- the reaction CH3NC(CH2)NCH3* → CH3NCCH2* + CH3N* on Si-terminated IrSi(011) (axes b < a < c): rev-vdW-DF2 (remark: not checked against measurements) reaction energy with each species adsorbed separately 0.21 eV
- the reaction Ru(tmm)(CO)3* → Ru(CO)3* + tmm* on Ru(10-15), tmm: trimethylenemethane: RPBE//rev-vdW-DF2 (remark: this method puts whole depositions too far uphill) reaction energy with each species adsorbed separately -1.05 eV
- amorphous HfO2 with 6.7 OH/nm², reaction O-H* + HfCp(NMe2)3 → O-Hf(C5H5)(NMe2)2* + HNMe2 (HfCp(NMe2)3 = (cyclopentadienyl)tris(dimethylamido)hafnium) at a full inhibitor layer of butylamine (bound by BuNH2 + OH* → C4H10N* + H2O; 4.2 per nm²), 1.19 nm² supercell: ωB97M-V//r2SCAN+rVV10 (remark: not checked against measurements; a spectator ligand has slipped on or left its metal; a surface atom is drawn up, over an unknown barrier; one patch of a glass that a learned potential made) energy of the adsorbed products relative to the separated reactants 1.95 eV
- amorphous AlN, reaction Al-N + NH3 → Al-NH2 + H-N of one molecule with one Al-N bond, at one 2.06 Å bond picked for a low transition state, with the attacked Al bonded to 5 N, and the leaving N to 4 Al at angles of 99°, 116° and 137° to the bond: r2SCAN on r2SCAN+rVV10 geometries (remark: the same calculation in r2SCAN+rVV10 missed its lab check on reaction energies; a learned potential made the glass; other bonds change too; the search is unsure in glasses with a metal) ΔE_rxn (vs. free molecule + empty glass, negative = favourable) 0.57 eV
- fluorinated α-Al2O3(0001) with 15.3×10¹⁴ F/cm², ligand transfer F* + TiCl4 → Cl* + TiFCl3, which hands Cl to a top Al atom (originally bonded to 3 O and 3 F), 1.37 nm² surface cell: r2SCAN+rVV10 (remark: not checked against measurements; a surface atom is also pulled from its site; the product has a lower form) net reaction energy including product desorption, relative to the separated reactants 2.93 eV, ΔE_des of the gaseous product 1.50 eV
- reaction cyclo[CH(SiCl3)CHCHCHCH]* → cyclo[CH(SiCl2)CHCHCHCH]* + Cl* on Si-terminated hexagonal MoSi2(10-11): RPBE//rev-vdW-DF2 (remark: not checked against measurements) reaction energy with each species adsorbed separately -0.28 eV
- the reaction MoO2(NH)Br* → MoO2(NH)* + Br* on Mo/N-terminated β-Mo2N(001): optB88-vdW//rev-vdW-DF2 (remark: this method puts whole depositions too far uphill; the program warned about an electronic state) reaction energy with each species adsorbed separately -0.06 eV
- surface reaction RuCl2(CO)3(ads) + AlH3(ads) → RuCl(CO)3(ads) + AlH3Cl(ads) on Al-terminated RuAl(100): rev-vdW-DF2 (remark: this method puts whole depositions too far uphill) reaction energy with each species adsorbed separately -1.17 eV
- CHCHCHCHCO* + O* -> CCHCHCHCO* + OH* on Rh (111): optB88-vdW//rev-vdW-DF2 (remark: not checked against measurements) reaction energy with each species adsorbed separately 0.34 eV
- bare TiN(100), reaction [C6H13S]* + MoCl5 → Cl* + [C6H13S]MoCl4 at a full inhibitor layer of hexanethiol (bound by HexSH → C6H13S* + ½ H2; 5.6 per nm²), 1.78 nm² cell: rev-vdW-DF2//r2SCAN+rVV10 (remark: not checked against measurements) energy of the separated products relative to the separated reactants 0.41 eV
- Si(111) whose top-layer Si atoms each carry one H, etch step (*Si)GeBr3 → *SiBr + GeBr2(g) (GeBr2 leaving), 1.15 nm² surface cell: HSE06-D3(BJ)//r2SCAN+rVV10 with a CCSD(T) cluster correction (remark: not checked against measurements) ΔE_rxn before desorption of the products 0.41 eV
- surface reaction MoF(ads) → Mo(ads) + F(ads) on Mo(321): r2SCAN+rVV10//rev-vdW-DF2 (remark: this method puts whole depositions too far uphill) reaction energy with each species adsorbed separately -0.30 eV
- the reaction CH3CH* → CH3* + CH* on Pt(111): rev-vdW-DF2 (remark: not checked against measurements) reaction energy with each species adsorbed separately -0.38 eV
- RuH(PF3)3* dissociation to Ru(PF3)3* + H* over the Ru/Si-terminated CsCl-type RuSi(110) slab: rev-vdW-DF2 (remark: this method puts whole depositions too far uphill) reaction energy with each species adsorbed separately 0.12 eV
- *Al(CH3)2Cl → *Al(CH3)2 + *Cl over W(110): RPBE//rev-vdW-DF2 (remark: this method puts whole depositions too far uphill) reaction energy with each species adsorbed separately -0.31 eV
- the reaction SiF* + H* → HF* + Si* on Si-terminated MnP-type RhSi(011) (axes b < a < c): optB88-vdW//rev-vdW-DF2 (remark: not checked against measurements) reaction energy with each species adsorbed separately 1.31 eV
- the reaction CH3CH* → CH3C* + H* on Sc/Si-terminated ScSi(010) (axes c < a < b): r2SCAN+rVV10//rev-vdW-DF2 (remark: not checked against measurements) reaction energy with each species adsorbed separately -0.35 eV
- reaction Ta((CH3)3CN)(N(CH3)2)3* → Ta(CH3C(CH2)(CH3)N)(N(CH3)2)3* + H* on Si-terminated TaSi2(10-12): r2SCAN+rVV10//rev-vdW-DF2 (remark: this method puts whole depositions too far uphill) reaction energy with each species adsorbed separately -0.46 eV
- dried a-SiO2 with strained, exposed Si sites and 1.4 free OH/nm², reaction O-H* + GeCl4 → O-GeCl3* + HCl, 1.45 nm² supercell: r2SCAN+rVV10 (remark: not checked against measurements; one patch of a glass that a learned potential made; the slab has a lower form) energy of the adsorbed products relative to the separated reactants -0.36 eV, energy of the separated products relative to the separated reactants -0.08 eV, energy required to desorb the gaseous product 0.27 eV
- acetylacetonate transfer from adsorbed Al(CH3CH(CH2)CH3)(acac) to the Al/Ir-terminated IrAl(110) surface leaving adsorbed Al(CH3CH(CH2)CH3), acac: acetylacetonate: r2SCAN+rVV10//rev-vdW-DF2 (remark: this method puts whole depositions too far uphill) reaction energy with each species adsorbed separately 0.95 eV
- bare CoO(100), ligand transfer O* + SF4 → O-SF3* + F*, which hands F to a top Co atom (originally bonded to 5 O), 1.42 nm² cell: r2SCAN+rVV10 (remark: not checked against measurements) reaction energy relative to the separated reactants -1.23 eV, ΔE (separated reactants → product, best site) -1.60 eV
- NH2* + O* -> NH* + OH* step on the Al-terminated θ-CuAl2(001) slab: r2SCAN+rVV10//rev-vdW-DF2 (remark: not checked against measurements) reaction energy with each species adsorbed separately 0.54 eV
- breakup of surface-bound Ti(CH3C(CH2)CH3)(CH3)Cl2 into Ti(CH3)Cl2 and CH3C(CH2)CH3 adsorbates on aluminum-terminated gamma-TiAl(110): r2SCAN+rVV10//rev-vdW-DF2 (remark: this method puts whole depositions too far uphill; the energy of spin polarization is rev-vdW-DF2's; the slab's lower magnetic state isn't used) reaction energy with each species adsorbed separately 0.02 eV
- the reaction CH2C(C)NCHC* → CHC(C)NCHC* + H* on Ni(111): optB88-vdW//rev-vdW-DF2 (remark: not checked against measurements) reaction energy with each species adsorbed separately 0.12 eV